First-principles data

O vacancy with added H near the interface of amorphous HfO2 on monolayer WSe2, 2.0 Å into the amorphous HfO2 from interface 1 by r2SCAN+rVV10 (remark: one site in one model; the defect moves or rebonds away from this site; includes a wider rearrangement of the stack; a lower structure may be missing; the passivant doesn't stay bonded at the defect; a nearby site is lower; a lower state of another sort isn't counted; an unsure charge correction; not checked against measurements) => binding energy (positive if bound) relative to interstitial H 5.3 Å into the amorphous HfO2 (Fermi level at the VBM of monolayer WSe2) 0.49 eV